vacancy-ordered double perovskite Cs₂TiCl₆ by MACE-MPA-0 (machine-learned potential) → longitudinal wave velocity of the polycrystalline aggregate 2.093 km/s, transverse sound velocity vt of the polycrystalline aggregate 1.208 km/s, Debye temperature from elastic constants 124.4 K
tetragonal LaNi₂As₂ [P4/nmm], -3.6% biaxial strain in the (001) plane, other dimensions held by GGA-PBE → computed VBM–CBM gap 0.00 eV
tetragonal NaAuRe₂O₈ [I-4] by SevenNet-l3i5 (machine-learned potential) → formation energy from the elements -1.40 eV/atom
rhombohedral ordered Sc₀.₈Ga₀.₂N [R-3m], on the lattice of Sc4InN5 by DFT-LDA → directional harmonic mean hole mass ⟨1/mh*⟩⁻¹ 0.651 m₀
monoclinic Pb₆SSe₂Te₃ [C2/m] by PBE0@PBE → computed VBM–CBM gap 1.55 eV
hexagonal Cs₃Mn₂FeF₉ [P6₃/mmc] by PBE+U → unit-cell edge length a 6.317 angstrom, c 15.16 angstrom
rhombohedral ordered Cd₀.₅Zn₀.₅O [R3m] by SevenNet-l3i5+D3(BJ) (machine-learned potential) → softest optical mode frequency at q = 0 (negative if unstable) 60.30 cm^-1
Hf2ZrSnO8 [C2/m] by MACE-MPA-0 (machine-learned potential) → bulk modulus B0 240 GPa
hexagonal La₂YAlO₆ [P-6m2] by GGA-PBE (remark: doubtful) → directional harmonic mean hole mass ⟨1/mh*⟩⁻¹ 2.426 m₀
hexagonal CrVSe₂Te₂ [P-6m2], +3% biaxial strain in the (0001) plane by rev-vdW-DF2 → computed VBM–CBM gap 0.00 eV
trigonal ordered In₀.₅Al₀.₅P₀.₅Sb₀.₅ [P3m1], -2.4% biaxial strain in the (10-10) plane by r2SCAN meta-GGA → c 6.907 angstrom, density 4.625 g/cm3, nearest-neighbor distance averaged over all atoms 2.526 angstrom, shortest center-to-vertex distance in the Al coordination polyhedron 2.479 angstrom, longest Al–neighbour distance in the first coordination sphere 2.618 angstrom, ε⊥ (normal to the (10-10) plane) 1.813 %
Zn₂PBr, 2D form, -0.75% uniaxial strain along a shortest lattice vector by GGA-PBEsol (remark: doubtful) → electron affinity 4.03 eV
CoPS₄, 2D form by PBE+U → E_vac − E_VBM 5.93 eV
monoclinic ScNbVMo [Pm], +2.25% uniaxial strain along [100] by PET-OMAD-S (machine-learned potential) → strain-induced change in total energy 2.236 meV atom⁻¹, uniaxial stress (tension positive) 1.968 GPa
tetragonal PbGe₃ [P-4m2], on the lattice of SnGe3 by SevenNet-l3i5 (machine-learned potential) → shear modulus (VRH average) 13.38 GPa, Young's modulus (Voigt–Reuss–Hill average) 37.77 GPa, c11 88.19 GPa, c12 62.48 GPa, c13 63.14 GPa, c33 86.88 GPa
rhombohedral In₆AlP₅As₂ [R3m], +1.5% biaxial strain in the (0001) plane by GGA-PBEsol (remark: doubtful: the gap is so narrow that the bands may be inverted) → CBM effective mass 0.03 m₀
trigonal Ti₄In₂CO [P-3m1] by MACE-MPA-0 (machine-learned potential) → formation energy from the elements -1.04 eV/atom
trigonal ZrSnSSe₃ [P3m1], +2% biaxial strain in the (0001) plane, other dimensions held by PBE+D3(BJ) → nearest-neighbor distance averaged over all atoms 2.680 angstrom, shortest center-to-vertex distance in the Se coordination polyhedron 2.727 angstrom, longest Se–neighbour distance in the first coordination sphere 2.730 angstrom
trigonal GeNbCSn [P3m1] by MACE-MPA-0 (machine-learned potential) (remark: without LO-TO splitting) → ω_max(Γ) 511 cm^-1
AuPd4 [R-3m] by PW91 → computed VBM–CBM gap 0.00 eV
orthorhombic Ca₂ZrSnO₆ [Pmm2] by GGA-PBEsol → volume per atom 13.7 Å³ per atom
trigonal ordered AlTe₀.₅Se₀.₅ [P3m1] by DFT-LDA → formation energy from the elements -0.48 eV/atom
InBPAs [R3m], on the lattice of GaBPAs by r2SCAN meta-GGA → nearest-neighbor distance averaged over all atoms 2.106 angstrom, ⟨d⟩ from the In site to its 4 NNs 2.407 angstrom
Sr2CuO2Br2 [I4/mmm], +2.25% uniaxial strain along [001], other dimensions held by r2SCAN+D3(BJ) → computed VBM–CBM gap 0.00 eV